monoclinic HfO2 (space group P21/c), interstitial Fe, net spin 3 μB at charge +1 and 2 μB at charge 0; HISS (remark: one vibration describes it poorly; the host also self-traps holes; such values missed their lab check); emission width at 0 K (hole capture at charge 0): 0.40 eV